With PBEsol ΔSCF on r²SCAN+rVV10 geometries, we obtain for a Cl atom (in Cl2Si; bonded to Si) of reacted SiHCl3 (split into Cl2Si (on Ir and O), H (on O) and Cl (on Ir)) on (2×2) phase of fcc-site O on Ir(111) at 1/4 ML coverage (adsorption density 0.98 nm⁻²) (remark: its lab check passed, but had no case like this; other products may be lower) a binding energy of the Cl 2p3/2 photoemission line (zero at the Fermi level, calibrated using one measured line) of 198.94 eV.
With PBEsol ΔSCF on r²SCAN+rVV10 geometries, we obtain for a Cl atom (in Cl3Si; bonded to Si; one of 3 alike) of the adsorbed product of the step O-SiMe3* + SiCl4 → O-SiCl3* + SiMe3Cl (earlier: SiMe3(NMe2) binds at O-H and loses NMe2 as HNMe2) on silanol-terminated SiO2 (α-cristobalite, (101) face) with 4.9 single ≡Si–OH sites per nm² (adsorption density 0.61 nm⁻²) (remark: its lab check passed, but had no case like this; the product may have lower forms) a Cl 2p3/2 binding energy (referenced to the vacuum level of the adsorbate-free surface, calibrated to one measured line) of 206.18 eV.
With PBEsol ΔSCF on r²SCAN+rVV10 geometries, we obtain for a Cl atom (bonded to Mo; accepting 2 H bonds from O; one of 4 alike) of intact adsorbed MoOCl4 on a-Al2O3 (7.2 OH/nm²) (adsorption density 0.90 nm⁻²) (remark: its lab check passed, but had no case like this; one small patch, and a learned potential made the glass; the surface is metastable, as it has a lower form; less sure, as electrons probably drifted into a level that the hole pulls down) a Cl 2p3/2 binding energy (referenced to the vacuum level of the adsorbate-free surface, calibrated to one measured line) of 204.12 eV.
Calculations on a Cl atom (no bond to the surface; accepting 3 H bonds from N) of reacted HCl (split into Cl (with no bond to the surface) and H (on N)) on β-Si3N4(10-10) with 4.5 NH2 and 4.5 NH per nm² (coverage 0.76 per nm²) with PBEsol ΔSCF on r²SCAN+rVV10 geometries (remark: its lab check passed, but had no case like this; other products may be lower) yield a Cl 2p3/2 binding energy (referenced to the vacuum level of the adsorbate-free surface, calibrated to one measured line) of 201.50 eV.
With RPBE ΔSCF on r²SCAN+rVV10 geometries, we obtain for a Cl atom (bonded to W, and to Al and Ru of the surface) of intact adsorbed WOCl4 on clean RuAl(110) surface (adsorption density 1.00 nm⁻²) (remark: its lab check passed, but had no case like this; at best metastable, as a reacted form is lower) a binding energy of the Cl 2p3/2 photoemission line (zero at the Fermi level, calibrated using one measured line) of 198.58 eV.
With r²SCAN ΔSCF on r²SCAN+rVV10 geometries, we obtain for a Cl atom (in Cl2HMoO2; bonded to Mo; one of 2 alike) of reacted MoO2Cl2 (split into Cl2MoO (on H and Si) and O (on Si)) on Si(111) slab with every first-layer Si singly terminated by H (adsorption density 0.87 nm⁻²) (remark: its lab check passed, but had no case like this; other products may be lower) a Cl 2p3/2 binding energy (referenced to the vacuum level of the adsorbate-free surface, calibrated to one measured line) of 202.20 eV.
With PBEsol ΔSCF on r²SCAN+rVV10 geometries, we obtain for a Cl atom (bonded to In, and to In of the surface) of intact adsorbed InCl3 on a-InGaZnO4 (6.9 OH/nm²) (adsorption density 0.86 nm⁻²) (remark: its lab check passed, but had no case like this; one small patch, and a learned potential made the glass; the surface is metastable, as it has a lower form; partly dissociated, with a bond stretched by over 18%; a bond of the surface opens) a Cl 2p3/2 binding energy (referenced to the vacuum level of the adsorbate-free surface, calibrated to one measured line) of 203.57 eV.
With PBEsol ΔSCF on r²SCAN+rVV10 geometries, we obtain for a Cl atom (bonded to Ta, and to Ni of the surface; Cl-Ta 2.44 Å, Cl-surface Ni 2.31 Å) of intact adsorbed TaCl5 on pristine (010) facet of Pnma NiSi (smallest lattice constant b) (adsorption density 0.89 nm⁻²) (remark: its lab check passed, but had no case like this; the thin slab distorts; the surface is metastable, as it has a lower form; at best metastable, as a reacted form is lower) a binding energy of the Cl 2p3/2 photoemission line (zero at the Fermi level, calibrated using one measured line) of 198.85 eV.
Calculations on a Cl atom (bonded to 3 Ru of the surface; one of 2 alike) of the adsorbed product of the step MoCl4* → MoCl3* + Cl* (earlier: MoCl5 dissociates at its bond to Cl) on clean Ru(0001) (adsorption density 0.99 nm⁻²) with RPBE ΔSCF on r²SCAN+rVV10 geometries (remark: its lab check passed, but had no case like this; the product may have lower forms) yield a binding energy of the Cl 2p3/2 photoemission line (zero at the Fermi level, calibrated using one measured line) of 198.81 eV.
Calculations on a Cl atom (in Al2Cl5; bonded to Al; one of 2 alike) of reacted Al2Cl6 (split into Al2Cl5 (on Cu) and Cl (on Cu)) on clean Cu(111) (adsorption density 1.14 nm⁻²) with r²SCAN ΔSCF on r²SCAN+rVV10 geometries (remark: its lab check passed, but had no case like this; other products may be lower) yield a binding energy of the Cl 2p3/2 photoemission line (zero at the Fermi level, calibrated using one measured line) of 198.50 eV.
Calculations on a Cl atom (bonded to Ta; Cl-Ta 2.30 Å) of intact adsorbed TaCl5 on Mo(110), with half a layer of O in threefold hollows (2×1) (coverage 0.89 per nm²) with RPBE ΔSCF on r²SCAN+rVV10 geometries (remark: its lab check passed, but had no case like this; at best metastable, as a reacted form is lower; a charge-transfer final state, so the main line may lie higher) yield a binding energy of the Cl 2p3/2 photoemission line (zero at the Fermi level, calibrated using one measured line) of 198.74 eV.
With PBEsol ΔSCF on r²SCAN+rVV10 geometries, we obtain for a Cl atom (in Cl4Mo; bonded to Mo, and to Hf of the surface; Cl-Mo 2.61 Å, Cl-surface Hf 2.57 Å) of the adsorbed product of the step O-H* + MoCl5 → O-MoCl4* + HCl on hydroxylated monoclinic HfO2 (-111) facet with 2.3 terminal OH and 2.3 μ-OH groups per nm² (adsorption density 0.76 nm⁻²) (remark: its lab check passed, but had no case like this; the product may have lower forms) a Cl 2p3/2 binding energy (referenced to the vacuum level of the adsorbate-free surface, calibrated to one measured line) of 203.42 eV.
With PBEsol ΔSCF on r²SCAN+rVV10 geometries, we obtain for a Cl atom (in Cl5Si2; bonded to Si; one of 5 alike) of reacted Si2Cl6 (split into Cl5Si2 (on Ni) and Cl (on Al and Ni)) on clean NiAl(110) surface (adsorption density 1.08 nm⁻²) (remark: its lab check passed, but had no case like this; other products may be lower) a binding energy of the Cl 2p3/2 photoemission line (zero at the Fermi level, calibrated using one measured line) of 199.72 eV.
Calculations on a Cl atom (bonded to Si, and to Ti of the surface; Cl-Si 2.17 Å, Cl-surface Ti 2.64 Å) of intact adsorbed Si2Cl6 on pristine (001) facet of C54-type TiSi2 (adsorption density 0.64 nm⁻²) with RPBE ΔSCF on r²SCAN+rVV10 geometries (remark: its lab check passed, but had no case like this; the thin slab distorts; the surface is metastable, as it has a lower form; partly dissociated, with a bond stretched by over 18%; at best metastable, as a reacted form is lower; a bond of the surface opens) yield a binding energy of the Cl 2p3/2 photoemission line (zero at the Fermi level, calibrated using one measured line) of 199.86 eV.